Simulation summary

r2SCAN+D3(BJ)-ATM predicts that TiPtAl2 (Fm-3m) has a V/N of 14.8 A^3/atom. DFT (PBEsol) gives CsRbBr2F2 (I4mm) (at 4 GPa) a V/N of 24.5 A^3/atom.